Computed values

Within GFN1-xTB (tight binding), PtZr3S8 (#166) (-3% biaxial strain in the (11-20) plane, other dimensions held) (remark: doubtful) is found to have an electron effective mass of 0.74 m_e. ordered AlP0.375As0.625 (#38) was studied in DFT (PBEsol), where its electron effective mass equals 0.31 m_e. ordered PbSe0.5Te0.5 (#31) was studied in rev-vdW-DF2, where its electron effective mass equals 0.14 m_e. HfMnO2Br2 (#35) was studied in rev-vdW-DF2 (remark: doubtful), where its electron effective mass equals 3.63 m_e. Within DFT (PBEsol), ordered Hf0.5Ti0.5SiO4 (#71) is found to have an electron effective mass of 0.80 m_e. ordered Ga1.5Al1.5Sb1.5As0.5Bi (#8) (at 3 GPa) was studied in DFT (PBE) (remark: doubtful: the gap is so narrow that the bands may be inverted), where its electron effective mass equals 0.02 m_e. TiSnS4 (P-3m1) (+0.8% biaxial strain in the (0001) plane) was studied in TPSS, where its electron effective mass equals 0.69 m_e. Within DFT (PBEsol), ZrHf2O6 (#139) (at 4 GPa) is found to have an electron effective mass of 0.87 m_e. Within DFT (PBEsol), Ba2ZrTiO6 (I4mm) (on the lattice of Pb2ZrTiO6) is found to have an electron effective mass of 0.59 m_e. PbGeO2 (Cm) (at 2 GPa) was studied in GLLB-SC, where its electron effective mass equals 0.42 m_e. Within r2SCAN meta-GGA, Zn2Na2SiSe (#99) is found to have an electron effective mass of 0.14 m_e. Al3Ga2ScN6 (#8) was studied in DFT (PBE), where its electron effective mass equals 0.27 m_e. CoAlO3 (R-3) (at 6 GPa) was studied in MS2, where its electron effective mass equals 1.90 m_e. When unstrained SiC (zincblende, F-43m) is measured, the electron mass is 0.31 m_e. 3C-silicon carbide (-1.2% uniaxial strain along [001]) was studied in DFT-LDA, where its electron effective mass equals 0.30 m_e. CuAuI2 (#156) was studied in DFT (PBE), where its electron effective mass equals 0.07 m_e. Within DFT-LDA, BaPbZr2O6 (Amm2) (remark: doubtful: the result may have an error that comes from the set-up or the analysis) is found to have an electron effective mass of 0.59 m_e.